Simulation summary

MgGeO3 (magnesium metagermanate) (space group No. 11) | rev-vdW-DF2 | electron effective mass 0.37 m_e
calcium zinc oxide (CaZn3O4) (space group No. 8) | DFT (PBEsol) | electron effective mass 0.22 m_e
CaHOBr (space group No. 186) | MGGAC | electron effective mass 0.40 m_e
ordered CdSe0.5S0.5 (space group No. 26) | r2SCAN meta-GGA | electron effective mass 0.12 m_e